DFT results

| Compound | Case | Method | Remark | Result |
|---|---|---|---|---|
| antipolar o-Hf0.5Zr0.5O2 (010) film (Pbca, freestanding, 8 cation layers thick) | indexed on a 10.0 × 5.2 × 5.1 Å cell, Hf and Zr in alternate planes, bare | one-shot HSE06 on r2SCAN+rVV10 orbitals and geometries | not checked against measurements | surface energy γ (mean of both faces) 1.66 J m-2; energy difference E − Em (m: bulk monoclinic P21/c phase) 382.9 meV per cation; total energy of the corresponding bulk phase relative to the bulk m-phase (P21/c) 54.8 meV per cation |
| isolated HfO2(110) slab of 5 cation layers cleaved from the bulk polar orthorhombic Pmn21 phase | indexed on a 3.4 × 5.1 × 3.8 Å cell, bare | LDA on r2SCAN+rVV10 geometries | not checked against measurements | surface energy γ (mean of both faces) 1.58 J m-2; energy difference E − Em (m: bulk monoclinic P21/c phase) 560.7 meV per cation; total energy of the corresponding bulk phase relative to the bulk m-phase (P21/c) 101.0 meV per cation; absolute difference in E_vac between the top and bottom surfaces 0.00 eV |
| free-standing (112) slab of tetragonal (P42/nmc) ZrO2 with 8 cation layers | indexed on a 3.6 × 3.6 × 5.2 Å cell, with 2 × (O replaced by 2 F) on each face per 37 Å² cell | r2SCAN on r2SCAN+rVV10 geometries | not checked against measurements | surface energy γ (mean of both faces, relative to the crystal and free HF and H2O at 0 K) -0.66 J m-2; energy above the monoclinic bulk (space group P21/c), with HF and H2O referenced to the free molecules at 0 K -109.6 meV per cation; total energy of the corresponding bulk phase relative to the bulk m-phase (P21/c) 79.8 meV per cation; surface reaction energy for HF on the bare film, per O swapped for 2 F with H2O eliminated (negative if downhill) -2.733 eV; absolute difference in E_vac between the top and bottom surfaces 0.00 eV |
| a free-standing (10-10) film of 6 cation layers cut from wurtzite (P63mc) GaN | at +2% biaxial strain, bare | one-shot HSE06 on r2SCAN+rVV10 orbitals and geometries | not checked against measurements | surface energy γ (mean of both faces, relative to the equally strained crystal) 1.61 J m-2; energy relative to the bulk wurtzite (P63mc) phase without strain 311.9 meV per cation; energy of the equally strained crystal that it was cut from relative to the bulk wurtzite (P63mc) phase without strain 24.5 meV per cation |